Calculated properties

Q: What does r2SCAN+D4 give for a monoclinic Ga4NP2As(010) slab (Cm) (9.3 Å film)?
A: The IP is 5.49 eV.

Task: estimate the HISS+SOC result for a monoclinic RbK2SnSb3(010) slab (Cm) (6.5 Å film).
Answer: IP 3.26 eV

Q: What does HSE06@PBE give for the (11-20) face of rhombohedral calcium nitride bromide (Ca2NBr) (R-3m) (3.7 Å film)?
A: The IP is 3.68 eV.

Q: What does LDA give for the (11-20) face of hexagonal calcium zinc oxysulfide (CaZnOS) (P63mc) (7.5 Å film)?
A: The IP is 5.41 eV.

Task: estimate the HSE result for an orthorhombic BeHgZnTe3(010) slab (Imm2) (6.4 Å film).
Answer: IP 5.38 eV

Q: What does r²SCAN give for an orthorhombic BaCaCdPAs(010) slab (Cmc21) (8.6 Å film)?
A: The IP is 2.38 eV.

Task: estimate the r2SCAN+SOC result for a 2D sheet of silver tetrachloroaurate (AgAuCl4).
Answer: IP 6.98 eV

Q: What does r2SCAN+rVV10 give for a sheet of W2SeTe3 (Cm) (4 layers) (remark: doubtful)?
A: The IP is 4.06 eV.